Computed values

4H-SiC, vacant silicon site (Va_Si), 4H polytype, charge -3, spin 1/2, on the quasi-cubic site of Si, about Cs symmetry, nucleus: C with 4 Si at 1.87 to 1.91 Å, 3.15 Å from the atom with the most spin | r2SCAN on HSE06 geometries (remark: rough, as it's sensitive to the k-mesh; in a test radical the isotropic part was over 25% off the all-electron value) | A_iso(¹³C) -3.89 MHz | dipolar ¹³C hyperfine coupling constant T (A∥ = a_iso + 2T) 2.40 MHz